titanium tantalum niobium germanide (TiTaNb2Ge2) [#99] by HSE => theoretical E_gap 0.00 eV
ZnCd4S4Se [#160] by AK13 => theoretical E_gap 2.68 eV
cerium zirconium palladium antimonide (CeZrPd2Sb2) [#164] by HSE (remark: not the ground state) => theoretical E_gap 0.00 eV
NiCoPd2Ca2P4 [#21] by GGA-PBEsol => theoretical E_gap 0.00 eV
sodium aluminum sulfide (NaAlS2) [#119] by r²SCAN => theoretical E_gap 3.16 eV
Mg-Sc-Pt-Ag compound MgScPtAg [#216] by HSE => theoretical E_gap 0.00 eV
Au2AgTeSe3Cl [#8] by TPSSh => theoretical E_gap 1.44 eV
AuAsO4 [#15] by r2SCANh => theoretical E_gap 3.22 eV